First-principles data

According to a collision-limit estimate on ωB97M-V//PBE0-D3(BJ), the gas-phase reaction WCl5(AsH3) → WCl5 + AsH3 (remark: not checked against measurements; spin-orbit coupling is treated only roughly) has a log10 of the upper-bound first-order rate constant (s⁻¹) in the high-pressure limit at 200 °C of 11.9 and a log10 of the upper-bound first-order rate constant (s⁻¹) in the high-pressure limit at 300 °C of 12.8. At the a collision-limit estimate on CCSD(T)//PBE0-D3(BJ) level, the gas-phase reaction MoF5Cl → MoF5 + Cl (remark: not checked against measurements) shows a log10 of the upper-bound first-order rate constant (s⁻¹) in the high-pressure limit at 200 °C of -2.9, a log10 of the upper-bound first-order rate constant (s⁻¹) in the high-pressure limit at 300 °C of 0.6 and a log10 of the upper-bound first-order rate constant (s⁻¹) in the high-pressure limit at 400 °C of 3.1.